DFT results

amorphous InGaZnO4 with a low mass density of 5.53 g cm⁻³, O atom (bonded to 2 In and 2 Zn at 1.91 to 2.25 Å), defect-free, quenched sample 1 by r2SCAN (remark: such values missed their lab check; a learned potential made the glass; the sign means little, as η is near 1) => quadrupole coupling C_Q of ¹⁷O -1.87 MHz, field-gradient asymmetry η 0.96